Calculated properties

According to DFT-LDA, Sc₃InN₄ in Cmmm, #65 has a calculated smallest direct gap of 0.665 eV.

According to DFT (PBEsol), Zr₂Ga₃Al₃ in I4̄m2, #119 (+1.6% (001) biaxial strain, out-of-plane dimension fixed) has a density of states within about 0.2 eV of the Fermi level of 0.276 states/eV per atom, an energy relative to the unstrained cell of 6.867 meV/atom and a mean in-plane stress, positive in tension of 4.058 GPa.

At the DFT (PBEsol) level, MnFePd6 in P4/mmm shows a formation energy of -0.14 eV/atom.

At the DFT (PBE) level, Ba₂TiPbO₆ in P4/mmm, #123 (at a pressure of 5 GPa) shows a change in volume of -3.562 %.

According to MACE-MPA-0+D3(BJ) (machine-learned potential), layered hexagonal aluminum nitride (at a pressure of 10 GPa) has a bulk modulus of 270 GPa. In the lab, AlN (wurtzite, P63mc) at ambient pressure shows a bulk modulus of 202 GPa.

At the MACE-MPA-0 (machine-learned potential) level, Sr₂ZrSnO₆ in Amm2, #38 shows a formation energy of -2.85 eV/atom.

According to DFT (PBEsol), K3ClBr2 in P-6m2 (P-6m2 order with 19% unlike pairs) has a density of 2.569 g/cm³, a mean distance to the nearest neighbour of 3.223 Å, a lattice constant a of 4.427 Å and a lattice constant c of 23.80 Å.

At the DFT-LDA level, BaPbHf₂O₆ in P4/mmm, #123 shows a lowest optical phonon at the zone centre (negative if imaginary) of -80.88 cm⁻¹.

According to PBE+U, Li₈Eu₂Nd₅Ge₁₀ in Cmmm, #65 has a lattice constant a of 6.995 Å, a lattice constant b of 33.82 Å and a lattice constant c of 4.459 Å.

According to r²SCANh, Sr₂TiSnO₆ in I4/m, #87 has a calculated band gap of 4.44 eV.

According to DFT (r2SCAN), InGaAl₂Se₆ in Cm, #8 (biaxially strained by -1.2% in the (001) plane) (remark: doubtful) has a hole mass (harmonic mean over directions) of 0.708 m_e.

At the DFT (PBEsol) level, Li₂PdAl in F4̄3m, #216 (in the Li₂AgAl lattice) shows a bulk modulus of 49 GPa.

According to DFT (r2SCAN), cubic perovskite lanthanum gallate has a formation energy of -2.97 eV/atom.

According to vdW-DF-C09, an atomically thin sheet of In₂SbCl (remark: doubtful) has an ionization energy of 4.61 eV.

At the PBE+D3(BJ) level, Bi₂Sb₂Se₃Te₃ in Cm, #8 ([010] axis strained by -3%, remaining dimensions unchanged) (remark: doubtful: the gap is so narrow that the bands may be crossed or inverted) shows a calculated band gap of 0.06 eV.

According to MACE-MPA-0 (machine-learned potential), LiPt₂InF₈ in I422, #97 has a volume of 13.5 Å³/atom.

At the DFT (r2SCAN) level, In₄Ga₃AlN₈ in P3m1, #156 (biaxially strained by -0.5% in the (112̄0) plane) shows a lattice constant a of 3.345 Å, a lattice constant c of 21.85 Å, a density of 6.307 g/cm³, a mean distance to the nearest neighbour of 2.007 Å, a shortest distance from Ga to its first shell of neighbours of 1.925 Å and a longest distance from Ga to its first shell of neighbours of 2.026 Å.

At the SevenNet-0 (machine-learned potential) level, B2 CoAl in Pm-3m shows a volume of 11.6 Å³/atom.

At the DFT (PBEsol) level, SnSiO₄ in Pc, #7 (biaxially strained by +1% in the (001) plane) shows a mean electron effective mass of 0.61 m_e.

According to DFT (r2SCAN), ScIn2N3 in Cmc21 (+1% uniaxial strain along [001]) has a longest distance from In to its first shell of neighbours of 2.183 Å and a mean transverse strain of -0.314 %.

According to DFT (r2SCAN), SnSSe in Cc, #9 (-1.6% strain applied along the [010] axis) has a mean electron effective mass of 0.31 m_e.

At the MACE-MPA-0 (machine-learned potential) level, BaSrGa₄ in Pmmm, #47 shows a formation energy of -0.49 eV/atom.

At the DFT (PBE) level, La3TaO7 in Cmmm (remark: doubtful) shows a hole mass (harmonic mean over directions) of 2.101 m_e.

At the HSE06@PBE level, NaLiClI in R3m (at 1 GPa) shows a calculated smallest direct gap of 4.206 eV.

At the DFT (r2SCAN) level, MgCd₂Se₃ in P6₃mc, #186 shows a volume of 28.0 Å³/atom.

At the DFT (PBEsol) level, CoRhIr₂Cu₂ in Pmm2, #25 shows a volume of 12.6 Å³/atom.

At the B3LYP level, Sr2AlNbO6 in P4/mmm (-3% biaxial strain in the (100) plane) shows a calculated band gap of 2.08 eV.

According to DFT-LDA, Nb₂WMoS₈ in Cm, #8 (-4.5% strain applied along the [001] axis) (remark: doubtful) has a density of states within about 0.4 eV of the Fermi level of 0.454 states/eV per atom.

According to MACE-MPA-0 (machine-learned potential), BaCaCu₂Se₄ in P4/mmm, #123 has an elastic constant C11 of 93.36 GPa, an elastic constant C12 of 42.08 GPa, an elastic constant C13 of 16.07 GPa, an elastic constant C33 of 67.05 GPa and an elastic constant C44 of 10.74 GPa.

At the DFT (PBEsol) level, CuPt-ordered InGaSb2 in R3m shows a lattice constant a of 4.467 Å, a lattice constant c of 21.93 Å, a density of 5.628 g/cm³, a mean distance to the nearest neighbour of 2.693 Å, a shortest distance from Ga to its first shell of neighbours of 2.646 Å and a longest distance from Ga to its first shell of neighbours of 2.705 Å.

At the DFT (r2SCAN) level, Ca₂ScNbO₆ in Pmm2, #25 (remark: doubtful: it includes the strain energy of another functional's geometry) shows a formation energy of -3.24 eV/atom.

According to DFT (PBE), Pb₂SiGe₃ in P3m1, #156 has a volume of 29.2 Å³/atom.